At the r²SCAN+rVV10 level, cubic LiCoC4O4 (P-43m) shows a shear modulus of 3 GPa and a Young's modulus of 8 GPa.
According to r²SCAN+U, Na3Al2V3O12 (Ia-3d) has a shear modulus of 65 GPa and a Young's modulus of 163 GPa.
According to r²SCAN+rVV10, Bi3Al5O12 (Ia-3d) has a shear modulus of 89 GPa and a Young's modulus of 229 GPa.
According to PBEsol, rhombohedral Cu2Be3B (R-3m) has a shear modulus of 137 GPa and a Young's modulus of 325 GPa.
At the r2SCAN level, tetragonal GeS2 (I-42d) shows a shear modulus of 16 GPa and a Young's modulus of 40 GPa. Measurements on GeS2 (amorphous) find a shear modulus of 8.9 GPa and a Young's modulus of 20 GPa.
At the r2SCAN level, tetragonal RbLaThTiO6 (P4/nmm) shows a shear modulus of 49 GPa and a Young's modulus of 127 GPa.
According to r²SCAN+U, La3Fe5O12 garnet has a shear modulus of 69 GPa and a Young's modulus of 179 GPa.
At the r2SCAN level, tetragonal PrPd2Ga2 (P4/nmm) shows a shear modulus of 18 GPa and a Young's modulus of 52 GPa.
According to r2SCAN, monoclinic LiAl5Sb4Te2 (C2) has a shear modulus of 25 GPa and a Young's modulus of 63 GPa.
At the r²SCAN+rVV10 level, monoclinic RuTeS (P2_1/c) shows a shear modulus of 90 GPa and a Young's modulus of 222 GPa.
At the r2SCAN level, rhombohedral Ag24BeSi7O32 (R3) shows a shear modulus of 24 GPa and a Young's modulus of 68 GPa.
At the r2SCAN level, tetragonal Fe5Al3B2 (P4/mbm) shows a shear modulus of 53 GPa and a Young's modulus of 143 GPa.
At the r²SCAN+U level, triclinic Ca2Cu6Pt7AuO24 (P-1) shows a shear modulus of 76 GPa and a Young's modulus of 205 GPa.
At the r²SCAN+U level, monoclinic Ac2CoHfO6 (P2_1/c) shows a shear modulus of 66 GPa and a Young's modulus of 172 GPa.
At the r2SCAN level, tetragonal V3WRe4OsAl (I4/mmm) shows a shear modulus of 158 GPa and a Young's modulus of 403 GPa.
According to r2SCAN, NaLaZr2O6 (Pmc21) has a shear modulus of 76 GPa and a Young's modulus of 194 GPa.
At the r2SCAN level, MnN (P4/mmm) shows a shear modulus of 115 GPa and a Young's modulus of 285 GPa.
At the r²SCAN+U level, Tb3NiAlO7 (P63) shows a shear modulus of 81 GPa and a Young's modulus of 200 GPa.
According to r²SCAN+U, triclinic Sm2MnScO6 (P-1) has a shear modulus of 81 GPa and a Young's modulus of 211 GPa.
At the r2SCAN level, tetragonal Pd5HgP (P4/mmm) shows a shear modulus of 49 GPa and a Young's modulus of 133 GPa.
According to r2SCAN, LiCuMg2Te3 (Cmcm) has a shear modulus of 9 GPa and a Young's modulus of 23 GPa.
At the r²SCAN+U level, monoclinic La15Cu16GaO48 (Cm) shows a shear modulus of 75 GPa and a Young's modulus of 194 GPa.
At the r²SCAN+rVV10 level, triclinic CrSn2O4(PO4)2 (P-1) shows a shear modulus of 33 GPa and a Young's modulus of 81 GPa.
At the r2SCAN level, hexagonal NaYSn (P-62m) shows a shear modulus of 31 GPa and a Young's modulus of 76 GPa.